DFT results

Formula  Symmetry  Case  Functional  Result
SnZrF6  -  sheet, +1% biaxial strain in its plane  PET-OMat-S+D3(BJ) (machine-learned potential)  energy difference ΔE with respect to the unstrained lattice 1.001 meV/atom; average in-plane stress (tensile positive) 0.598 N/m
MgZn4O5  R-3m  +3.38% shear strain between [0001] and [11-20]  SevenNet-l3i5 (machine-learned potential)  energy difference ΔE with respect to the unstrained lattice 1.945 meV/atom; shear stress τ 1.832 GPa
anti-Ruddlesden–Popper Ba4As2O  I4/mmm  +1.6% biaxial strain in the (100) plane  SevenNet-l3i5 (machine-learned potential)  energy difference ΔE with respect to the unstrained lattice 3.407 meV/atom; direction-averaged in-plane stress σip (positive for tension) 0.979 GPa
monoclinic ZnCd2WN4  Pc  ε_biax = +1.5% in the (001) plane, all other strains zero  SevenNet-0 (machine-learned potential)  energy difference ΔE with respect to the unstrained lattice 4.154 meV/atom; direction-averaged in-plane stress σip (positive for tension) 2.896 GPa
rhombohedral TlBiS2  R-3m  +0.75% (0001) biaxial strain  PET-OMat-S (machine-learned potential)  energy difference ΔE with respect to the unstrained lattice 0.566 meV/atom; direction-averaged in-plane stress σip (positive for tension) 0.449 GPa
cubic ordered AlAs0.25P0.75  P-43m  +1.5% (111) biaxial strain  GFN1-xTB (tight binding)  energy difference ΔE with respect to the unstrained lattice 4.186 meV/atom; direction-averaged in-plane stress σip (positive for tension) 2.007 GPa
monoclinic GeSiN2O  Cm  -1.5% (001) biaxial strain  LDA  energy difference ΔE with respect to the unstrained lattice 4.938 meV/atom; direction-averaged in-plane stress σip (positive for tension) -3.993 GPa
cubic ordered Cd0.25Hg0.75Se  P-43m  -1.5% (001) biaxial strain  PET-MAD-S 1.6 (machine-learned potential)  energy difference ΔE with respect to the unstrained lattice 1.311 meV/atom; direction-averaged in-plane stress σip (positive for tension) -0.458 GPa